DFT results

PBE spin-spin tensor predicts that SV (q = 0) in 3C-SiC with cap = C, side = back = Ge and ε = (−2%, +2%, +2%) has a zero-field splitting D of 1723 MHz and a rhombic splitting E of 42.1 MHz.
r²SCAN predicts that perovskite CdSnO3 has a formation energy of -1.6 eV per atom.
r²SCAN gives Ca2CuGaC6 (calcium copper gallium carbide) (space group P-6m2, no. 187) a density of 3.47 g/cm³, an energy above competing phases of 5 meV/atom, a cohesive energy of 5.87 eV/atom and a states at Fermi level of 0.36 per eV per atom.
DD-r2SCANH with spin-orbit coupling gives β-HfNBr (space group R-3m) an excess of the least direct gap over the band gap by DD-r2SCANH of 0.70 eV.
r²SCAN gives the (311) surface of Sc-Zr-Os compound ScZrOs2 (space group Fm-3m, no. 225) a work function of 3.4 eV.
GGA-PBE gives YTiPt2 (space group Fm-3m) a net magnetic moment of 0.0 μB per atom.
r2SCAN+D4 predicts that TiTeSe (space group P3m1, no. 156) has a density of 5.49 g/cm³ and a states at Fermi level of 0.34 per eV per atom. In the lab, TiTeSe (CdI2 type, P-3m1) shows a density of 5.79 g/cm³ (X-ray diffraction).
HSE gives HgIn2S4 thiospinel a calculated band gap of 1.5 eV. As measured, HgIn2S4 (Fd-3m) has a band gap of 2.0 eV (spinel).
r2SCAN+rVV10, against HSE06's band edges gives an interstitial hydrogen atom in α-As2Se3 a defect's donor level, below the conduction-band bottom of 0.92 eV, an interstitial hydrogen's acceptor level above the valence-band top of 1.08 eV and a defect's deepest level, from the nearer band edge of 0.92 eV.
r²SCAN predicts that the (001) surface of Mg-In compound Mg2In (space group Cmcm, no. 63) has a surface energy of 0.4 J/m².
r²SCAN gives Pa2NiIn4Te2 (protactinium nickel indium telluride) (space group I4/mmm, no. 139) a density of 9.02 g/cm³, an energy above competing phases of 17 meV/atom, a cohesive energy of 4.02 eV/atom and a states at Fermi level of 0.60 per eV per atom.
r²SCAN gives Rb2PtH6 (rubidium platinum hydride) (space group P-3m1, no. 164) a density of 4.30 g/cm³, an energy above competing phases of 46 meV/atom and a cohesive energy of 2.78 eV/atom.
r2SCAN ΔSCF with a full core hole gives the NC–Si–Si–F dimer with S inserted into the dimer bond (+2% applied strain) a N 1s shift of -1.22 eV and a Si 2p shift of the right atom of 1.27 eV.
r²SCAN gives Si: silicon with 2 Na and 1 H added, and 1 Si removed, in charge state −1, structure 5e8800 an energy from the start of 0.38 eV.
Quantum ESPRESSO (PBE, charged gate) gives CN|Ge2Si2|H at −1.7% strain with 25×10¹² electrons per cm² a Stark shift of the gap of 119 meV.
r2SCAN+rVV10 gives the (0001) surface of Hf2HgC (hafnium mercury carbide) (space group P63/mmc, no. 194) a surface energy of 2.0 J/m².
r2SCAN+rVV10 predicts that the Ba-La-Ac-In compound Ba2La3Ac3In8 (space group Pm-3m, no. 221) has a net magnetic moment of 0.0 μB per atom.
r²SCAN gives the Ti-Nb-Pd compound TiNbPd8 (space group P-4m2, no. 115) (treated as non-magnetic) a volume of 15 Å³ per atom.
VASP (PBE) predicts that {Ca8Y4}[Mg4Al2Sc2](Si12)O48:Ce has a lattice constant of the host of 12.157 Å, an emission energy of 2.314 eV and a vibrational width at 300 K of 230 meV.
VASP (PBEsol) predicts that AlAs:Be ([Be] = 10^17.2 cm⁻³, growth temperature 900 °C, anion share 0.1) (remark: in holes, at the solubility limit) has a log10 of the doping limit per cm³ of 19.15.
GGA-PBE gives fluorite-type CoSi2 (space group Fm-3m) a net magnetic moment of 0.0 μB per atom.
r2SCAN+rVV10 predicts that LuOs2As2 (lutetium osmium arsenide) (space group I4/mmm, no. 139) has a density of 13.63 g/cm³, an energy above competing phases of 423 meV/atom, a cohesive energy of 5.93 eV/atom and a states at Fermi level of 0.25 per eV per atom.
r²SCAN predicts that ZrWRu2P2 (zirconium tungsten ruthenium phosphide) (space group P21/m, no. 11) has a volume of 14 Å³ per atom.
r²SCAN predicts that BaMo2As2 (barium molybdenum arsenide) (space group P-3m1, no. 164) has a volume of 23 Å³ per atom.